Calculated properties

Formula, Space group, Theory, Result
orthorhombic As1 Bi3 O7, "C222_1, no. 20", DFT (r2SCAN), 6s orbital population per Bi atom (occupied states) 1.8; Bi 6s-band center vs. VBM (occupied states) -8.47 eV; 6p orbital population per Bi atom (occupied states) 1.3; Bi 6p-band center vs. VBM (occupied states) -4.35 eV; 4s orbital population per As atom (occupied states) 0.7; As 4s-band center vs. VBM (occupied states) -10.21 eV
UBr2F, R3m, r²SCAN+rVV10, theoretical minimum direct band gap 1.08 eV; theoretical band gap including spin-orbit coupling 0.84 eV
orthorhombic Ag6 Sb5 Sr3, "Pmmn, no. 59", r²SCAN+rVV10, theoretical band gap 0.00 eV
rhombohedral La8 N1 P3 Te4, "R-3m, no. 166", r²SCAN+rVV10, V/N 29.2 Å³/atom